DFT results

Formula; Case; Functional; Remark; Density of atomic contacts across the interface between film-side Sc and electrode-side Hf [per nm²]; Shortest Sc(film)–Hf(electrode) distance [Å]; Average length of interfacial contacts between Sc atoms of the film and Hf atoms of the electrode [Å]
short-circuited HfN(111)/Al0.67Sc0.33N(0001)/HfN(111) capacitor with a wurtzite film and N-terminated electrodes; 8 cation planes thick, ordered alloy with zigzag chains of the rarer cation, rock-salt HfN strained to fit the film, abrupt single-domain model, at the interface that the polarization points away from; r2SCAN+rVV10; "not checked against measurements; an electrode reconstructed"; 7.2; 3.32; 3.32